Relaxed structures from a DFT study of the reaction O-H* + SiMe3(NHSiMe3) → O-SiMe3* + SiMe3(NH2) (first ligand exchange) on amorphous InGaZnO4 with 6.9 OH per nm²

They can include metastable forms, forms that only their symmetry keeps from distorting, and reference structures, such as a clean host or a free molecule. Many lattices were held, and may come from another functional. Learned potentials proposed many of the starting structures, and made any amorphous part.

A slab (3 C, 12 Ga, 22 H, 12 In, 55 O, 1 Si and 12 Zn atoms), relaxed in r2SCAN+rVV10 with the first 49 atoms held:
117
Lattice="10.829 0 0 0.3179 10.7511 0 0 0 30" pbc="T T F"
H 6.159 1.301 6.038
H 9.985 6.903 6
O 6.706 1.677 6.732
H 1.831 8.44 6.737
O 10.09 6.826 6.95
O 8.868 9.608 7.05
H 6.772 5.285 7.134
O 2.513 8.651 7.381
H 3.297 10.146 7.561
Zn 3.717 7.121 7.902
Zn 6.086 3.032 8.03
O 6.423 4.947 7.963
O 2.601 5.678 8.016
In 7.698 0.346 8.124
Zn 0.766 6.134 8.088
Ga 9.493 8.29 8.071
O 3.888 10.652 8.162
O 5.386 7.717 8.442
O 4.489 2.702 9.114
O 0.259 7.92 9.051
O 1.716 3.176 9.243
Zn 1.709 9.127 9.236
Ga 4.83 9.322 9.173
O 7.258 2.042 9.269
In 2.622 1.39 9.402
H 9.552 5.044 9.396
O 10.501 5.272 9.447
O 6.345 10.305 9.376
O 8.415 7.617 9.45
In 3.377 4.463 9.578
In 6.727 6.307 9.645
O 9.246 10.389 9.787
O 0.994 0.127 9.881
O 3.435 8.629 10.243
In 5.629 1.426 10.6
O 8.09 4.944 10.619
O 4.987 5.459 10.582
Ga 10.218 0.599 10.681
O 9.913 2.411 10.734
Zn 8.079 2.971 10.749
In 10.23 7.105 10.838
In 7.68 9.351 10.783
In 0.573 3.853 10.89
O 3.678 0.929 11.12
O 2.184 5.177 11.183
Zn 4.381 7.154 11.381
O 6.287 7.765 11.385
O 6.467 2.804 11.964
Zn 2.419 8.977 11.968
O 0.557 8.512 11.889
O 6.591 0.076 11.976
O 1.541 2.359 12.12
O 10.4 5.534 12.216
Zn 5.665 4.57 12.291
Ga 8.674 4.977 12.447
O 9.956 0.347 12.534
O 8.758 8.308 12.488
Ga 2.896 1.187 12.874
O 3.315 7.321 12.912
Ga 7.088 7.539 13.075
Ga 10.276 9.34 13.113
O 8.895 3.292 13.218
O 7.168 5.708 13.226
In 2.309 5.432 13.284
O 3.044 10.102 13.33
In 10.753 2.188 13.452
In 6.575 1.275 13.601
O 4.254 4.582 13.651
O 4.469 1.627 13.883
O 6.018 8.454 14.23
Zn 4.097 8.616 14.18
O 1.624 1.333 14.463
O 0.97 4.079 14.527
Ga 4.722 3.22 14.773
O 1.327 6.625 14.814
O 10.771 9.607 14.876
O 7.468 0.026 15.042
O 6.607 2.955 15.047
Ga 8.414 3.405 15.039
Zn 1.875 10.295 15.21
H 1.862 7.302 15.287
O 9.755 2.152 15.484
O 9.125 5.025 15.513
Ga 6.928 9.253 15.644
Ga 0.227 5.391 15.745
Zn 9.237 0.338 15.76
O 2.897 8.704 15.757
H 5.237 5.635 15.855
O 8.241 8.003 15.952
In 1.468 2.561 16.111
O 3.609 3.109 16.28
Zn 10.231 8.475 16.371
H 3.432 8.856 16.55
H 5.045 7.219 16.585
Ga 8.541 6.348 16.713
C 4.903 6.149 16.765
H 3.749 3.818 16.921
H 3.82 6.003 16.869
O 5.635 9.535 16.902
O 1.404 0.677 17.033
O 10.374 6.696 17.003
H 5.529 10.471 17.103
O 0.977 4.303 17.189
O 10.014 10.149 17.428
H 0.619 0.423 17.546
H 0.504 4.369 18.025
O 7.472 5.658 17.957
H 9.353 10.099 18.125
H 5.654 3.212 18.189
Si 5.876 5.693 18.303
C 5.415 3.99 18.921
H 4.352 3.908 19.175
H 5.747 7.97 19.226
C 5.512 6.971 19.607
H 5.978 3.763 19.832
H 4.452 6.966 19.884
H 6.096 6.799 20.515

A slab (3 C, 12 Ga, 22 H, 12 In, 55 O, 1 Si and 12 Zn atoms), relaxed in r2SCAN+rVV10 with the first 49 atoms held:
117
Lattice="10.829 0 0 0.3179 10.7511 0 0 0 30" pbc="T T F"
H 6.159 1.301 6.038
H 9.985 6.903 6
O 6.706 1.677 6.732
H 1.831 8.44 6.737
O 10.09 6.826 6.95
O 8.868 9.608 7.05
H 6.772 5.285 7.134
O 2.513 8.651 7.381
H 3.297 10.146 7.561
Zn 3.717 7.121 7.902
Zn 6.086 3.032 8.03
O 6.423 4.947 7.963
O 2.601 5.678 8.016
In 7.698 0.346 8.124
Zn 0.766 6.134 8.088
Ga 9.493 8.29 8.071
O 3.888 10.652 8.162
O 5.386 7.717 8.442
O 4.489 2.702 9.114
O 0.259 7.92 9.051
O 1.716 3.176 9.243
Zn 1.709 9.127 9.236
Ga 4.83 9.322 9.173
O 7.258 2.042 9.269
In 2.622 1.39 9.402
H 9.552 5.044 9.396
O 10.501 5.272 9.447
O 6.345 10.305 9.376
O 8.415 7.617 9.45
In 3.377 4.463 9.578
In 6.727 6.307 9.645
O 9.246 10.389 9.787
O 0.994 0.127 9.881
O 3.435 8.629 10.243
In 5.629 1.426 10.6
O 8.09 4.944 10.619
O 4.987 5.459 10.582
Ga 10.218 0.599 10.681
O 9.913 2.411 10.734
Zn 8.079 2.971 10.749
In 10.23 7.105 10.838
In 7.68 9.351 10.783
In 0.573 3.853 10.89
O 3.678 0.929 11.12
O 2.184 5.177 11.183
Zn 4.381 7.154 11.381
O 6.287 7.765 11.385
O 6.467 2.804 11.964
Zn 2.419 8.977 11.968
O 0.566 8.505 11.884
O 6.581 0.073 11.975
O 1.539 2.361 12.122
O 10.405 5.534 12.221
Zn 5.666 4.576 12.298
Ga 8.677 4.974 12.445
O 8.771 8.312 12.444
O 9.955 0.345 12.529
Ga 2.893 1.193 12.87
O 3.298 7.32 12.908
Ga 7.117 7.545 13.091
Ga 10.279 9.334 13.096
O 8.901 3.286 13.209
O 7.176 5.711 13.228
In 2.29 5.437 13.286
O 3.037 10.106 13.335
In 10.752 2.175 13.452
In 6.54 1.261 13.601
O 4.253 4.614 13.669
O 4.448 1.647 13.893
O 5.994 8.495 14.189
Zn 4.09 8.614 14.164
O 1.636 1.343 14.467
O 0.96 4.078 14.539
Ga 4.725 3.245 14.776
O 1.307 6.617 14.843
O 10.814 9.621 14.846
O 7.45 0.032 15.046
O 6.595 2.936 15.029
Ga 8.399 3.351 15.023
Zn 1.896 10.299 15.199
H 1.855 7.288 15.307
O 9.752 2.117 15.47
O 8.377 7.925 15.465
O 9.113 4.937 15.561
Ga 7.023 9.185 15.568
Zn 9.235 0.309 15.744
Ga 0.196 5.367 15.767
O 2.918 8.695 15.762
In 1.482 2.57 16.109
O 3.617 3.169 16.297
Zn 10.276 8.418 16.261
Ga 8.455 6.389 16.52
H 3.402 8.794 16.592
H 3.721 3.909 16.907
O 1.409 0.68 17.033
O 10.281 6.679 16.986
O 6.02 9.107 17.074
O 0.967 4.296 17.209
H 5.817 1.458 17.372
O 9.988 10.055 17.371
H 0.621 0.42 17.535
O 7.029 6.081 17.56
H 6.509 6.898 17.599
H 7.422 0.972 17.903
H 0.479 4.339 18.038
H 9.356 10.012 18.095
C 6.361 0.959 18.18
H 3.614 10.596 18.407
Si 6.027 9.98 18.467
H 6.255 1.574 19.081
C 4.275 10.056 19.095
H 3.867 9.049 19.237
H 8.102 8.861 19.332
C 7.102 9.092 19.719
H 6.659 8.13 19.999
H 4.223 10.564 20.064
H 7.228 9.678 20.634

A slab (3 C, 12 Ga, 22 H, 12 In, 55 O, 1 Si and 12 Zn atoms), relaxed in r2SCAN+rVV10 with the first 49 atoms held:
117
Lattice="10.829 0 0 0.3179 10.7511 0 0 0 30" pbc="T T F"
H 6.159 1.301 6.038
H 9.985 6.903 6
O 6.706 1.677 6.732
H 1.831 8.44 6.737
O 10.09 6.826 6.95
O 8.868 9.608 7.05
H 6.772 5.285 7.134
O 2.513 8.651 7.381
H 3.297 10.146 7.561
Zn 3.717 7.121 7.902
Zn 6.086 3.032 8.03
O 6.423 4.947 7.963
O 2.601 5.678 8.016
In 7.698 0.346 8.124
Zn 0.766 6.134 8.088
Ga 9.493 8.29 8.071
O 3.888 10.652 8.162
O 5.386 7.717 8.442
O 4.489 2.702 9.114
O 0.259 7.92 9.051
O 1.716 3.176 9.243
Zn 1.709 9.127 9.236
Ga 4.83 9.322 9.173
O 7.258 2.042 9.269
In 2.622 1.39 9.402
H 9.552 5.044 9.396
O 10.501 5.272 9.447
O 6.345 10.305 9.376
O 8.415 7.617 9.45
In 3.377 4.463 9.578
In 6.727 6.307 9.645
O 9.246 10.389 9.787
O 0.994 0.127 9.881
O 3.435 8.629 10.243
In 5.629 1.426 10.6
O 8.09 4.944 10.619
O 4.987 5.459 10.582
Ga 10.218 0.599 10.681
O 9.913 2.411 10.734
Zn 8.079 2.971 10.749
In 10.23 7.105 10.838
In 7.68 9.351 10.783
In 0.573 3.853 10.89
O 3.678 0.929 11.12
O 2.184 5.177 11.183
Zn 4.381 7.154 11.381
O 6.287 7.765 11.385
O 6.467 2.804 11.964
Zn 2.419 8.977 11.968
O 0.567 8.505 11.883
O 6.585 0.075 11.976
O 1.54 2.363 12.125
O 10.404 5.533 12.221
Zn 5.665 4.576 12.299
Ga 8.676 4.974 12.444
O 8.773 8.312 12.44
O 9.957 0.346 12.53
Ga 2.894 1.193 12.871
O 3.296 7.318 12.908
Ga 7.121 7.546 13.093
Ga 10.28 9.335 13.094
O 8.902 3.287 13.209
O 7.176 5.711 13.229
In 2.287 5.435 13.287
O 3.035 10.106 13.335
In 10.753 2.178 13.455
In 6.539 1.262 13.603
O 4.251 4.613 13.669
O 4.447 1.646 13.895
O 5.993 8.501 14.182
Zn 4.089 8.611 14.164
O 1.637 1.345 14.47
O 0.958 4.077 14.543
Ga 4.722 3.244 14.777
O 1.304 6.615 14.844
O 10.812 9.625 14.844
O 6.593 2.938 15.029
Ga 8.397 3.352 15.021
O 7.437 0.038 15.062
Zn 1.894 10.298 15.193
H 1.853 7.289 15.304
O 8.379 7.927 15.438
O 9.749 2.117 15.469
O 9.111 4.936 15.563
Ga 7.02 9.182 15.564
Zn 9.229 0.312 15.744
Ga 0.193 5.367 15.77
O 2.911 8.69 15.758
In 1.481 2.568 16.115
O 3.616 3.167 16.299
Zn 10.276 8.419 16.253
Ga 8.448 6.397 16.505
H 3.387 8.779 16.593
H 3.724 3.905 16.911
O 1.407 0.678 17.036
O 10.272 6.682 16.983
O 6.023 9.055 17.071
O 0.963 4.296 17.213
H 5.654 1.395 17.389
O 9.976 10.053 17.368
H 0.618 0.419 17.538
O 7.006 6.115 17.53
H 6.495 6.939 17.544
H 7.28 0.989 17.932
H 0.475 4.339 18.041
H 9.341 10.009 18.089
C 6.219 0.922 18.2
H 3.539 10.439 18.402
Si 5.971 9.913 18.471
H 6.071 1.524 19.103
C 4.209 9.894 19.077
H 3.839 8.867 19.172
H 8.09 8.896 19.35
C 7.074 9.068 19.727
H 6.681 8.08 19.989
H 4.123 10.359 20.064
H 7.16 9.65 20.65

A slab (3 C, 12 Ga, 22 H, 12 In, 55 O, 1 Si and 12 Zn atoms), relaxed in r2SCAN+rVV10 with the first 49 atoms held:
117
Lattice="10.829 0 0 0.3179 10.7511 0 0 0 30" pbc="T T F"
H 6.159 1.301 6.038
H 9.985 6.903 6
O 6.706 1.677 6.732
H 1.832 8.44 6.737
O 10.09 6.826 6.95
O 8.868 9.608 7.05
H 6.772 5.285 7.134
O 2.513 8.651 7.381
H 3.297 10.146 7.561
Zn 3.717 7.121 7.902
Zn 6.086 3.032 8.03
O 6.423 4.947 7.963
O 2.601 5.678 8.016
In 7.698 0.346 8.124
Zn 0.766 6.134 8.088
Ga 9.493 8.29 8.071
O 3.888 10.652 8.162
O 5.386 7.717 8.442
O 4.489 2.702 9.114
O 0.259 7.92 9.051
O 1.716 3.176 9.243
Zn 1.709 9.127 9.236
Ga 4.83 9.322 9.173
O 7.258 2.042 9.269
In 2.622 1.39 9.402
H 9.552 5.044 9.396
O 10.501 5.272 9.447
O 8.415 7.617 9.45
O 6.345 10.305 9.376
In 3.377 4.463 9.578
In 6.727 6.307 9.645
O 9.246 10.39 9.787
O 0.994 0.127 9.881
O 3.435 8.628 10.243
In 5.629 1.426 10.6
O 8.09 4.944 10.619
O 4.987 5.459 10.582
Ga 10.218 0.599 10.681
O 9.913 2.411 10.734
Zn 8.079 2.971 10.749
In 10.23 7.105 10.838
In 7.68 9.351 10.783
In 0.573 3.853 10.89
O 3.678 0.929 11.12
O 2.184 5.177 11.183
Zn 4.381 7.154 11.381
O 6.286 7.765 11.385
O 6.467 2.804 11.964
Zn 2.419 8.978 11.968
O 0.556 8.513 11.888
O 6.588 0.074 11.978
O 1.541 2.359 12.121
O 10.401 5.535 12.216
Zn 5.667 4.571 12.292
Ga 8.675 4.977 12.447
O 9.953 0.347 12.533
O 8.757 8.307 12.489
Ga 2.895 1.187 12.874
O 3.314 7.322 12.91
Ga 7.087 7.538 13.076
Ga 10.276 9.34 13.112
O 8.895 3.292 13.217
O 7.169 5.708 13.226
In 2.311 5.431 13.283
O 3.047 10.102 13.33
In 10.751 2.187 13.452
In 6.571 1.272 13.605
O 4.26 4.593 13.658
O 4.466 1.63 13.883
O 6.016 8.44 14.24
Zn 4.097 8.616 14.179
O 1.622 1.329 14.461
O 0.968 4.075 14.524
Ga 4.722 3.224 14.772
O 1.341 6.618 14.819
O 10.771 9.605 14.875
O 7.456 0.021 15.049
O 6.606 2.954 15.048
Ga 8.414 3.403 15.038
Zn 1.877 10.292 15.21
H 1.873 7.298 15.29
O 9.75 2.146 15.482
O 9.127 5.023 15.513
Ga 0.231 5.388 15.744
Ga 6.924 9.243 15.653
Zn 9.228 0.333 15.758
O 2.898 8.699 15.755
H 5.157 5.681 15.941
O 8.246 8.003 15.958
In 1.466 2.556 16.11
O 3.6 3.125 16.274
Zn 10.24 8.475 16.374
H 3.435 8.852 16.547
Ga 8.549 6.347 16.713
H 5.031 7.215 16.79
H 3.719 3.861 16.889
C 4.88 6.135 16.901
O 5.634 9.519 16.915
O 1.408 0.673 17.034
O 10.382 6.694 17
H 3.8 5.999 17.052
H 5.543 10.452 17.139
O 0.975 4.297 17.191
O 10.019 10.15 17.428
H 0.622 0.418 17.543
H 5.8 3.108 17.986
H 0.491 4.359 18.021
O 7.505 5.656 17.975
H 9.359 10.098 18.126
Si 5.92 5.568 18.356
C 5.569 3.789 18.812
H 4.528 3.619 19.111
H 5.718 7.73 19.522
H 6.198 3.501 19.661
C 5.545 6.685 19.798
H 4.502 6.594 20.117
H 6.179 6.449 20.658

A slab (3 C, 12 Ga, 22 H, 12 In, 55 O, 1 Si and 12 Zn atoms), relaxed in r2SCAN+rVV10 with the first 49 atoms held:
117
Lattice="10.829 0 0 0.3179 10.7511 0 0 0 30" pbc="T T F"
H 6.159 1.301 6.038
H 9.985 6.903 6
O 6.706 1.677 6.732
H 1.831 8.44 6.737
O 10.09 6.826 6.95
O 8.868 9.608 7.05
H 6.772 5.285 7.134
O 2.513 8.651 7.381
H 3.297 10.146 7.561
Zn 3.717 7.121 7.902
Zn 6.086 3.032 8.03
O 6.423 4.947 7.963
O 2.601 5.678 8.016
In 7.698 0.346 8.124
Zn 0.766 6.134 8.088
Ga 9.493 8.29 8.071
O 3.888 10.652 8.162
O 5.386 7.717 8.442
O 4.489 2.702 9.114
O 0.259 7.92 9.051
O 1.716 3.176 9.243
Zn 1.709 9.127 9.236
Ga 4.83 9.322 9.173
O 7.258 2.042 9.269
In 2.622 1.39 9.402
H 9.552 5.044 9.396
O 10.501 5.272 9.447
O 6.345 10.305 9.376
O 8.415 7.617 9.45
In 3.377 4.463 9.578
In 6.727 6.307 9.645
O 9.246 10.389 9.787
O 0.994 0.127 9.881
O 3.435 8.629 10.243
In 5.629 1.426 10.6
O 8.09 4.944 10.619
O 4.987 5.459 10.582
Ga 10.218 0.599 10.681
O 9.913 2.411 10.734
Zn 8.079 2.971 10.749
In 10.23 7.105 10.838
In 7.68 9.351 10.783
In 0.573 3.853 10.89
O 3.678 0.929 11.12
O 2.184 5.177 11.183
Zn 4.381 7.154 11.381
O 6.287 7.765 11.385
O 6.467 2.804 11.964
Zn 2.419 8.977 11.968
O 0.567 8.505 11.882
O 6.585 0.073 11.98
O 1.541 2.359 12.122
O 10.404 5.536 12.222
Zn 5.668 4.577 12.294
Ga 8.676 4.974 12.445
O 8.772 8.315 12.443
O 9.953 0.349 12.529
Ga 2.896 1.193 12.871
O 3.292 7.317 12.904
Ga 7.12 7.546 13.096
Ga 10.281 9.339 13.089
O 8.901 3.286 13.205
O 7.174 5.711 13.225
In 2.289 5.43 13.285
O 3.038 10.106 13.336
In 10.758 2.179 13.458
In 6.543 1.259 13.606
O 4.255 4.614 13.666
O 4.451 1.645 13.895
O 5.992 8.497 14.19
Zn 4.088 8.607 14.158
O 1.648 1.348 14.472
O 0.942 4.065 14.53
Ga 4.733 3.245 14.77
O 10.82 9.633 14.835
O 1.341 6.579 14.875
O 6.599 2.936 15.034
Ga 8.403 3.35 15.019
O 7.424 0.046 15.092
Zn 1.909 10.303 15.207
H 1.878 7.27 15.325
O 8.37 7.921 15.44
O 9.748 2.11 15.463
O 9.105 4.94 15.556
Ga 7.016 9.179 15.579
Zn 9.23 0.309 15.751
Ga 0.19 5.341 15.774
O 2.918 8.683 15.759
In 1.498 2.574 16.115
Zn 10.281 8.416 16.22
O 3.633 3.195 16.298
Ga 8.454 6.394 16.511
H 3.409 8.757 16.587
H 3.738 3.967 16.868
O 1.427 0.672 17.029
O 10.287 6.69 16.962
O 6.04 9.043 17.115
O 0.87 4.242 17.234
O 9.978 10.035 17.366
H 0.641 0.419 17.537
O 7.049 6.117 17.584
H 5.949 9.877 17.585
H 6.574 6.955 17.692
H 9.329 9.959 18.071
H 3.187 6.062 18.213
H 1.708 7.034 18.313
Si 1.198 4.679 18.816
C 2.259 6.211 18.778
H 3.074 3.028 19.033
H 9.916 5.831 19.376
H 1.537 2.321 19.527
C 2.133 3.24 19.552
H 9.781 4.092 19.663
C 10.447 4.955 19.753
H 2.544 6.524 19.788
H 2.38 3.441 20.599
H 10.648 5.107 20.818
